Computed values

When an O atom (bonded to 2 In and 2 Ga; 2.86 Å from the defect) at an O vacancy (charge +2; the missing O was bonded to 1 In, 1 Ga and 1 Zn; nearest metals Ga at 2.4 Å, Zn at 2.6 Å, In at 2.6 Å, Ga at 2.8 Å and Ga at 2.9 Å) in amorphous 1:4:1 indium-gallium-zinc oxide is calculated with DFT (r2SCAN) (remark: such values missed their lab check; a learned potential made the glass; the sign means little, as η is near 1), the ¹⁷O C_Q is 2.08 MHz and the η (EFG) is 0.94.
When the reaction N2H4* → NH2NH* + H* on Ir(111) precovered with 2.9 CH2CHCH2 per nm² (1.03 nm² cell) is calculated with harmonic transition-state theory on RPBE//rev-vdW-DF2, the log10 of the forward rate coefficient in s⁻¹ at 200 °C is 4.8, the log10 of the forward rate coefficient in s⁻¹ at 300 °C is 6.1 and the log10 of the forward rate coefficient in s⁻¹ at 400 °C is 7.0.
We ran DFT (r2SCAN) on a pair made of a vacancy on the nitrogen sublattice and a boron-for-silicon substitution (V$_{N}$–B$_{Si}$) in beta-Si$_3$N$_4$ (on N bonded to 3 Si at 1.73 Å on average, magnetization 1 μB per cell at charge -1 and 0 μB per cell at charge -2) (remark: one charge is never the lowest (negative U); the pair isn't bound at some charges) and found that its total mass-weighted distortion ΔQ (-1/-2) is 5.62 amu^½ Å and its largest shift in atomic position between the relaxed -1 and -2 charge states is 0.80 Å.
When the reaction O-SiH(NMe2)2* + NH3 → O-Si(NH2)(NMe2)2* + H2 (co-reactant's ligand exchange; following O-H* + SiH(NMe2)3 → O-SiH(NMe2)2* + HNMe2; the grafted Si is bonded to one O of the surface) on α-cristobalite SiO$_2$(101) with a single-silanol density of 4.9 nm⁻² (simulation cell of area 1.63 nm²) is calculated with HSE06-D3(BJ)//r2SCAN+rVV10, the slab ε$_{LUMO}$ referenced to the vacuum level (after the step, any evolved gas removed) is -0.76 eV.
When chd adsorbed on Ru(0001) precovered with 1.9 (Cp) per nm² (1.59 nm² cell, chd: 1,3-cyclohexadiene) is calculated with optB88-vdW//rev-vdW-DF2 (remark: the same calculation in rev-vdW-DF2 missed its lab check on clean surfaces; the clean surface's cell may differ in width), the coverage-induced change in adsorption energy from the clean surface (positive if weaker) is 0.37 eV.
We ran hybrid DFT (HSE06) on a pair made of a titanium-for-zirconium substitution and a nitrogen-for-oxygen substitution (Ti$_{Zr}$–N$_{O}$) in baddeleyite (ZrO$_2$) (charge 0, spin 1/2, on the O site with 3 Zr at a mean 2.09 Å, about C1 symmetry, nucleus: Zr with 6 O at 2.03 to 2.28 Å and 1 N at 2.24 Å, 2.24 Å from the atom with the most spin) (remark: hardly checked against measurements for such a metal; this charge is never the stable one; the isotropic part lacks core polarization) and found that its ⁹¹Zr anisotropic hyperfine coupling constant b (A∥ = a + 2b) is -0.48 MHz.
We ran r2SCAN + harmonic transition-state theory on B$_{i}$ diffusion in Ta$_2$C (space group P$\bar{3}$m1) (fast-diffusion direction, parallel to the (001) plane) (remark: not checked against measurements; one saddle of the network is mostly a move of host atoms, with an assumed prefactor; a lower path may have been missed) and found that its common logarithm of the diffusion constant in m² s⁻¹ at 100 °C is -55.9, its common logarithm of the diffusion constant in m² s⁻¹ at 400 °C is -33.6, its common logarithm of the diffusion constant in m² s⁻¹ at 800 °C is -23.3, its activation energy for diffusion from the Arrhenius slope at 400 °C is 3.71 eV and its log₁₀ of the diffusivity prefactor in m²/s at 400 °C is -5.9.
We ran ωB97X-D3(BJ) on the gas-phase abstraction Pt(CH3)2(cod) + Br → Pt(cyclo[CH2CH2CHCHCH2CHCHCH])(CH3)2 + HBr (cod: 1,5-cyclooctadiene) and found that its partial atomic charge (Hirshfeld) on Pt in product 1 is 0.35 e, its newly formed Br–H bond distance in product 2 is 1.42 Å, its Mayer bond order of the new Br-H bond in the second product is 0.99 and its Hirshfeld atomic charge of Br in the second reaction product is -0.10 e.
When a pair made of a vacancy on the hafnium sublattice and a fluorine-for-oxygen substitution (V$_{Hf}$–F$_{O}$) in HfSiO$_4$ (space group I4$_1$/amd) (charge -1, atom: Hf with 7 O at 1.97 to 2.28 Å and 1 F at 2.43 Å, 2.4 Å from the defect) is calculated with r2SCAN ΔSCF (remark: such values missed their lab check, which had only other elements; the frozen core may make Hf's shifts 10 to 20% too large), the ΔE$_B$(Hf 4f) relative to the perfect crystal is -0.32 eV, the Hf 4f BE shift due to initial-state effects, relative to the perfect lattice is -0.39 eV and the final-state term of the Hf 4f CLS (referenced to the defect-free bulk) is 0.07 eV.
When an O atom (neighbours Zn at 1.93 Å (which has 4 O), In at 2.08 Å (4 O), In at 2.10 Å (5 O); 2.38 Å from the defect) at an O vacancy holding two H (charge 0; as two H on metals; the missing O was bonded to 2 In and 1 Ga; nearest metals Ga at 1.8 Å, In at 2.1 Å, In at 2.5 Å, Ga at 3.0 Å and Zn at 3.0 Å) in amorphous 2:3:1 indium-gallium-zinc oxide is calculated with LAK ΔSCF on r2SCAN geometries (remark: not checked against measurements; a learned potential made the glass), the O 1s XPS binding energy shift vs. the mean over O atoms in the defect-free film is 0.02 eV.
We ran LAK on r2SCAN geometries on a Zn atom (bonded to 4 O at 1.92 to 2.03 Å) in amorphous oxide of Ga and Zn in the atomic ratio 1:5 (undefected host, quenched structure no. 6) (remark: such values missed their lab check; a learned potential made the glass) and found that its ⁶⁷Zn C_Q is 11.2 MHz.
When the band of the antisymmetric Si-Cl stretch of Cl bonded to Si (one mode per cell) at the reacting site after the step SiHCl3(g) → SiHCl2* + Cl* (at two neighbouring top atoms (bare Si and bare Si)) on otherwise H-covered Si(111) (1.2 nm² cell) is calculated with r2SCAN+rVV10 (remark: not checked against measurements; the product may have lower forms), the I$_{IR}$ per cell (E ⊥ surface) is 2.0 km/mol.
When the reaction SiHBr* → SiBr* + H* on Si-terminated HfSi(210) (axes b < c < a) is calculated with rev-vdW-DF2, the d$_{TS}$(Si-H), breaking bond is 1.73 Å, the magnitude of the TS imaginary frequency with the slab atoms held fixed is 295 cm^-1, the q$_{Bader}$(ads) at the TS is -0.72 e and the E$_{ZPE}$(TS) − E$_{ZPE}$(IS) is -0.06 eV.
When the CoH(tmeda)Cl + Al(CH$_3$)$_2$Cl product channel of the gas-phase Co(tmeda)Cl$_2$ + AlH(CH$_3$)$_2$ reaction (tmeda: tetramethylethylenediamine) is calculated with ωB97X-D3(BJ), the R_Co–Cl (reacting bond in reactant 1) is 2.21 Å, the Co-Cl Mayer BO (reacting bond, reactant 1) is 0.85, the atomic charge of Co in the first reactant from Hirshfeld population analysis is 0.26 e, the second reactant's reacting Al–H bond length is 1.59 Å, the Mayer's bond order for the reacting aluminum-hydrogen bond in the second-listed reactant is 0.94 and the net atomic charge of Al in the second reactant from Hirshfeld analysis is 0.55 e.
When amorphous Ni$_{55}$W$_{45}$ with one Ni atom replaced by Ta (site-averaged) is calculated with PBEsol on r2SCAN geometries (remark: not checked against measurements; a learned potential made the glass), the substitutional energy with respect to bulk tantalum and bulk nickel is 0.40 eV.
We ran RPBE on diffusion of carbon along a Σ7 (321)[$\bar{1}$11] symmetrical tilt grain boundary in face-centered cubic gold (remark: the same calculation in r2SCAN missed its lab check) and found that its segregation energy relative to the most stable site in bulk Au (negative = favourable) is -0.63 eV.
When Ag on In's site in bixbyite In2O3 (space group Ia-3) (on the In site with 6 O neighbours at a mean 2.19 Å, net spin 0 μB at charge 0 and 1 μB at charge -1) is calculated with HSE06 + one-dimensional multiphonon theory (remark: the host also self-traps holes; other routes probably dominate; such values missed their lab check badly, and real capture can be far faster), the hole-capture cross section of the -1 charge state at 300 K, direct multiphonon process is 5.3e-17 cm², the hole-capture cross section of the -1 charge state at 150 K, direct multiphonon process is 2.8e-17 cm², the hole-capture cross section of the -1 charge state at 450 K, direct multiphonon process is 1.3e-16 cm², the C$_p$ (300 K, direct multiphonon capture, defect charge q = -1 before capture) is 2.8e-10 cm³/s and the E$_a$ of the hole-capture cross-section σ$_p$(T) around 300 K (initial charge state q = -1) is 0.05 eV.
When the gas-phase ligand exchange ScCp2Cl + SiH3N(CH3)2 → Sc(N(CH3)2)Cp2 + SiH3Cl is calculated with collision-limit rate theory on PBE0-D3(BJ)//ωB97X-D3(BJ) (remark: not checked against measurements; no saddle was found, and the real rate may be far lower), the upper bound on log10(k$_∞$/cm³ molecule⁻¹ s⁻¹) at 100 °C is -24.3, the upper bound on log10(k$_∞$/cm³ molecule⁻¹ s⁻¹) at 200 °C is -21.5, the upper bound on log10(k$_∞$/cm³ molecule⁻¹ s⁻¹) at 300 °C is -19.7 and the upper bound on log10(k$_∞$/cm³ molecule⁻¹ s⁻¹) at 400 °C is -18.4.
We ran PBEsol on rescaled r2SCAN geometries on O bound to the N vacancy in Ta$_4$N$_5$ (space group I4/m) (lowest-energy V_N site, O coordination: 5 Ta + 1 N, incl. E$_f$(V_N), μ_O from H$_2$O with H$_2$ released, μ_N from pure N) (remark: not checked against measurements) and found that its heat of solution without zero-point correction is 1.45 eV and its ΔE$_{sol}$ (with r2SCAN ZPE correction) is 1.23 eV.
We ran r2SCAN+rVV10//rev-vdW-DF2 on bond cleavage in SiH$_2$Cl$_2$* yielding SiH$_2$Cl* and Cl* on the Co/Si-terminated (100) facet of CoSi decorated with Si adatoms at 13.7 nm⁻² (A = 1.17 nm²) (remark: not checked against measurements; the slab's lower magnetic state isn't used) and found that its Δ$_r$E for separately adsorbed species is -1.04 eV.
When the reaction CH3* → CH2* + H* on Mo(321) precovered with 7.2 CH3 per nm² (1.11 nm² cell) is calculated with r2SCAN+rVV10//rev-vdW-DF2 (remark: the same calculation in rev-vdW-DF2 missed its lab check on clean surfaces' barriers; the search may have missed a lower arrangement of the layer), the intrinsic activation energy of the surface step, from the adsorbed reactant is 0.49 eV, the E$_{TS}$ − E(separately adsorbed products) is 1.04 eV and the change in transition-state energy from the clean surface, with both energies relative to the gas is 0.27 eV.
We ran r2SCAN ΔSCF on r2SCAN+rVV10 geometries on a C atom (bonded to H, 2 C and Ru, and to W of the surface) of intact adsorbed (benzene)(1,3-cyclohexadiene)ruthenium on clean W(110) surface (at a coverage of 0.88/nm²) (remark: its lab check passed, but had no case like this; partly dissociated, with a bond stretched by over 18%) and found that its C 1s BE (vs. E$_F$, one-point calibration to experiment) is 284.43 eV.
We ran LAK ΔSCF on r2SCAN geometries on a Ga atom (neighbours O at 1.78, 1.80, 1.87 and 1.90 Å; nearest metal Ga at 2.99 Å; 2.41 Å from the defect) at interstitial H (charge +1; as a hydroxyl; nearest metals Ga at 2.4 Å, Ga at 2.4 Å, Ga at 2.8 Å, Ga at 3.0 Å and Ga at 3.3 Å) in Ga$_2$O$_3$ in the amorphous state (remark: not checked against measurements; a learned potential made the glass; without the cell's charged background, about 0.2 eV higher per unit of positive charge) and found that its Ga 2p XPS binding energy shift vs. the mean over Ga atoms in the defect-free film is 0.36 eV.
When the aqueous cleavage of the Ge-O bond of Ge(OH)F2-OSiH3 (a cluster model of SiGe's oxide) by water (3 further explicit waters, in pure water, a second alternative to the lowest path found, associative path) is calculated with PBE0-D3(BJ)/SMD//B3LYP-D4 (remark: this method missed its lab check; rough, as a constrained structure stands in for a saddle), the maximum Gibbs energy rise from the reactants or any minimum to a later transition state at 25 °C is 33.4 kJ mol⁻¹.